Calculated properties

| Formula | Case | Theory | Remark | Result |
|---|---|---|---|---|
| carbon-depositing step CCN* → CN* + C* on mixed nickel/silicon-terminated NiSi(111) | - | harmonic transition-state theory on rev-vdW-DF2 | this method missed its lab check on barriers | log10 of the forward rate constant in s⁻¹ at 200 °C -8.1; log10 of the forward rate constant in s⁻¹ at 300 °C -4.3; log10 of the forward rate constant in s⁻¹ at 400 °C -1.5 |
| bond scission of adsorbed SiHF that gives SiH* and F* on molybdenum (111) | - | harmonic transition-state theory on RPBE//rev-vdW-DF2 | - | log10 of the forward rate constant in s⁻¹ at 200 °C 11.4; log10 of the forward rate constant in s⁻¹ at 300 °C 11.6; log10 of the forward rate constant in s⁻¹ at 400 °C 11.8; log10 of the reverse rate constant in s⁻¹ at 300 °C, per site at unit coverages 6.7 |
| the reaction Rh(cyclo[CCHCHCHCH])(CO)2* → Rh(CO)2* + cyclo[CCHCHCHCH]* on Al/Rh-terminated RhAl(110) | - | harmonic transition-state theory on optB88-vdW//rev-vdW-DF2 | the same calculation in rev-vdW-DF2 missed its lab check on barriers; the barrier may be too low, as DFT didn't follow the whole path | log10 of the forward rate constant in s⁻¹ at 200 °C 2.3; log10 of the forward rate constant in s⁻¹ at 300 °C 4.4; log10 of the forward rate constant in s⁻¹ at 400 °C 5.8; log10 of the reverse rate constant in s⁻¹ at 300 °C, per site at unit coverages 4.5 |
| reaction AlH2(Me-amd)* → AlH(Me-amd)* + H* on Rh(111) | Me-amd: N,N'-dimethylacetamidinate | harmonic transition-state theory on optB88-vdW//rev-vdW-DF2 | the same calculation in rev-vdW-DF2 missed its lab check on barriers; a bond is so stretched that an adsorbate may be little more than its pieces; the path may not begin at the reactant's pose; no saddle was found on the path | log10 of the forward rate constant in s⁻¹ at 200 °C 13.0; log10 of the forward rate constant in s⁻¹ at 300 °C 13.1; log10 of the forward rate constant in s⁻¹ at 400 °C 13.1 |